Computed values

| compound | system | theory | remark | adsorption energy (negative if bound) [eV] |
|---|---|---|---|---|
| TiF4 adsorption complex on OH-covered amorphous SiO2, with 4.1 OH groups/nm² | adsorbed as the whole molecule, 0.69 per square nanometre | rev-vdW-DF2//r²SCAN+rVV10 | the same calculation in r2SCAN+rVV10 missed its lab check; one small patch, and a learned potential made the glass; the surface is metastable, as it has a lower form | -0.77 |